{"compound": "CsAu2SbSe4", "space_group": "#23", "method": "r2SCAN+rVV10", "average QTAIM charge of Cs [e]": 0.82, "average QTAIM charge of Au [e]": -0.02, "average QTAIM charge of Sb [e]": 1.17, "average QTAIM charge of Se [e]": -0.49}
{"compound": "La5Ni2Ge", "space_group": "I4/mcm", "method": "r2SCAN", "average QTAIM charge of La [e]": 0.97, "average QTAIM charge of Ni [e]": -1.47, "average QTAIM charge of Ge [e]": -1.90}
{"compound": "TlVW2O8", "space_group": "P-3m1", "method": "r2SCAN+U", "average QTAIM charge of Tl [e]": 0.86, "average QTAIM charge of V [e]": 2.10, "average QTAIM charge of W [e]": 3.01, "average QTAIM charge of O [e]": -1.12}
{"compound": "Y2Ta4Zn3C3", "space_group": "#15", "method": "r2SCAN", "average QTAIM charge of Y [e]": 1.68, "average QTAIM charge of Ta [e]": 1.29, "average QTAIM charge of Zn [e]": -0.83, "average QTAIM charge of C [e]": -2.01}
{"compound": "La2YPt9", "space_group": "#166", "method": "r2SCAN", "average QTAIM charge of La [e]": 1.59, "average QTAIM charge of Y [e]": 1.91, "average QTAIM charge of Pt [e]": -0.56}
{"compound": "TiRh4Zn3", "space_group": "I4/mmm", "method": "r2SCAN", "average QTAIM charge of Ti [e]": 1.56, "average QTAIM charge of Rh [e]": -0.69, "average QTAIM charge of Zn [e]": 0.40}
{"compound": "CsTl2AtF2", "space_group": "#11", "method": "r2SCAN+rVV10", "average QTAIM charge of Cs [e]": 0.85, "average QTAIM charge of Tl [e]": 0.70, "average QTAIM charge of At [e]": -0.61, "average QTAIM charge of F [e]": -0.82}
{"compound": "TlInAl2Br8", "space_group": "#148", "method": "r2SCAN+rVV10", "average QTAIM charge of Tl [e]": 0.78, "average QTAIM charge of In [e]": 0.78, "average QTAIM charge of Al [e]": 2.36, "average QTAIM charge of Br [e]": -0.79}
{"compound": "Y6Co2Sb", "space_group": "#71", "method": "r2SCAN", "average QTAIM charge of Y [e]": 1.09, "average QTAIM charge of Co [e]": -2.19, "average QTAIM charge of Sb [e]": -2.19}
{"compound": "AgCdGaTe3", "space_group": "Cm", "method": "r2SCAN+rVV10", "average QTAIM charge of Ag [e]": 0.14, "average QTAIM charge of Cd [e]": 0.59, "average QTAIM charge of Ga [e]": 0.72, "average QTAIM charge of Te [e]": -0.48}
{"compound": "Ba6PdPt2Ag", "space_group": "#146", "method": "r2SCAN", "average QTAIM charge of Ba [e]": 1.06, "average QTAIM charge of Pd [e]": -1.58, "average QTAIM charge of Pt [e]": -1.74, "average QTAIM charge of Ag [e]": -1.31}
{"compound": "Ba4SrSn5O15", "space_group": "R-3m", "method": "r2SCAN", "average QTAIM charge of Ba [e]": 1.58, "average QTAIM charge of Sr [e]": 1.65, "average QTAIM charge of Sn [e]": 2.60, "average QTAIM charge of O [e]": -1.40}
{"compound": "Rb2TlSb", "space_group": "P21/m", "method": "r2SCAN+rVV10", "average QTAIM charge of Rb [e]": 0.72, "average QTAIM charge of Tl [e]": -0.26, "average QTAIM charge of Sb [e]": -1.18}
{"compound": "AlC3NH8Cl2", "space_group": "P-1", "method": "r2SCAN+rVV10", "average QTAIM charge of N [e]": -1.62, "average QTAIM charge of H [e]": 0.03, "average QTAIM charge of Al [e]": 2.46, "average QTAIM charge of C [e]": 0.18, "average QTAIM charge of Cl [e]": -0.82}
{"compound": "NpFeRh2", "space_group": "P4/mmm", "method": "r2SCAN", "average QTAIM charge of Np [e]": 1.19, "average QTAIM charge of Fe [e]": 0.34, "average QTAIM charge of Rh [e]": -0.76}
{"compound": "CaThBr6", "space_group": "#51", "method": "r2SCAN+rVV10", "average QTAIM charge of Ca [e]": 1.58, "average QTAIM charge of Th [e]": 2.46, "average QTAIM charge of Br [e]": -0.67}
{"compound": "YRu2B2", "space_group": "#139", "method": "r2SCAN", "average QTAIM charge of Y [e]": 1.83, "average QTAIM charge of Ru [e]": -0.58, "average QTAIM charge of B [e]": -0.34}
{"compound": "Ni5GeSb", "space_group": "#123", "method": "r2SCAN", "average QTAIM charge of Ni [e]": -0.08, "average QTAIM charge of Ge [e]": 0.18, "average QTAIM charge of Sb [e]": 0.22}
{"compound": "SrMnNpO5", "space_group": "#2", "method": "r2SCAN+U", "average QTAIM charge of Sr [e]": 1.65, "average QTAIM charge of Mn [e]": 1.54, "average QTAIM charge of Np [e]": 2.82, "average QTAIM charge of O [e]": -1.20}
{"compound": "Pb2SnS3", "space_group": "#44", "method": "r2SCAN+rVV10", "average QTAIM charge of Pb [e]": 1.04, "average QTAIM charge of Sn [e]": 1.06, "average QTAIM charge of S [e]": -1.05}
{"compound": "C6H5NO7PbS", "space_group": "#2", "method": "r2SCAN+rVV10", "average QTAIM charge of N [e]": 0.29, "average QTAIM charge of H [e]": 0.33, "average QTAIM charge of Pb [e]": 1.55, "average QTAIM charge of C [e]": 0.15, "average QTAIM charge of O [e]": -1.11, "average QTAIM charge of S [e]": 3.37}
{"compound": "Ba6ZnMn2Cl6F12", "space_group": "#147", "method": "r2SCAN+U", "average QTAIM charge of Ba [e]": 1.70, "average QTAIM charge of Zn [e]": 1.23, "average QTAIM charge of Mn [e]": 1.63, "average QTAIM charge of Cl [e]": -0.75, "average QTAIM charge of F [e]": -0.85}
{"compound": "C25H31O2Rh", "space_group": "#1", "method": "r2SCAN+rVV10", "average QTAIM charge of Rh [e]": 0.72, "average QTAIM charge of H [e]": 0.02, "average QTAIM charge of C [e]": 0.04, "average QTAIM charge of O [e]": -1.18}
{"compound": "La2SnTe5", "space_group": "Pbam", "method": "r2SCAN+rVV10", "average QTAIM charge of La [e]": 1.72, "average QTAIM charge of Sn [e]": 0.81, "average QTAIM charge of Te [e]": -0.85}
{"compound": "Rh5AuAl4", "space_group": "#123", "method": "r2SCAN", "average QTAIM charge of Rh [e]": -1.65, "average QTAIM charge of Au [e]": -0.21, "average QTAIM charge of Al [e]": 2.11}
{"compound": "Ca2LaMg9", "space_group": "R-3m", "method": "r2SCAN", "average QTAIM charge of Ca [e]": 1.27, "average QTAIM charge of La [e]": 1.11}
{"compound": "Hf3Sn2S8", "space_group": "#12", "method": "r2SCAN", "average QTAIM charge of Hf [e]": 2.25, "average QTAIM charge of Sn [e]": 1.19, "average QTAIM charge of S [e]": -1.14}
{"compound": "AgNiF3", "space_group": "#62", "method": "r2SCAN+U", "average QTAIM charge of Ag [e]": 0.80, "average QTAIM charge of Ni [e]": 1.50, "average QTAIM charge of F [e]": -0.77}
{"compound": "La10Si8N3", "space_group": "#189", "method": "r2SCAN", "average QTAIM charge of La [e]": 1.54, "average QTAIM charge of Si [e]": -1.28, "average QTAIM charge of N [e]": -1.72}
{"compound": "Cs2Hg3I8·H2O", "space_group": "#8", "method": "r2SCAN+rVV10", "average QTAIM charge of Cs [e]": 0.85, "average QTAIM charge of Hg [e]": 0.41, "average QTAIM charge of O [e]": -1.22, "average QTAIM charge of H [e]": 0.58, "average QTAIM charge of I [e]": -0.36}
{"compound": "HfNi4Rh", "space_group": "F-43m", "method": "r2SCAN", "average QTAIM charge of Hf [e]": 1.78, "average QTAIM charge of Ni [e]": -0.29, "average QTAIM charge of Rh [e]": -0.61}
{"compound": "RbFePaO5", "space_group": "#15", "method": "r2SCAN+U", "average QTAIM charge of Rb [e]": 0.87, "average QTAIM charge of Fe [e]": 1.88, "average QTAIM charge of Pa [e]": 3.00, "average QTAIM charge of O [e]": -1.15}